DFT results

crystal, space group, method, bulk modulus [GPa]
KYHf3CN4, R-3m, r2SCAN, 158
TiW3, Fm-3m, r2SCAN, 262
CaTa2O4, Pbcm, r2SCAN, 168
BiSb2As, R3m, r2SCAN+rVV10, 40